crystal; system; functional; shortest bond from adsorbate O to surface Ru [Å]; C-H bond length within the adsorbate [Å]; C-C bond length within the adsorbate [Å]; C-O bond length within the adsorbate [Å]
CH3CH2O* on PF3-precovered Ru(0001), 2.9 PF3 nm⁻²; 1.02 nm² surface supercell; rev-vdW-DF2; 2.14; 1.10; 1.51; 1.46